First-principles data

C on O's site near the interface of amorphous SiO2 on amorphous InGaZnO4 (model 2), 3.4 Å into the amorphous InGaZnO4 from interface 2 by r²SCAN (remark: one site in one model; one charge is only metastable; the glass itself may hold the carrier; includes a wider rearrangement of the stack; its depth differs with its charge; the same calculation in HSE06 missed its lab check) -> E(+4/-2) − E_V, with E_V of amorphous InGaZnO4 1.85 eV